When TaRhCo2 (P4/mmm) is calculated with DFT (PBEsol), the K0 is 278 GPa. When Sc6InSnC2 (Fm-3m) is calculated with PET-OMAD-S (machine-learned potential), the K0 is 102 GPa. When CsRb2Cl3 (P-3m1, No. 164) is calculated with PET-OMAD-S (machine-learned potential), the K0 is 19 GPa. We ran DFT (PBEsol) on Pb3CdTe4 (R-3m, No. 166) and found that its K0 is 48 GPa.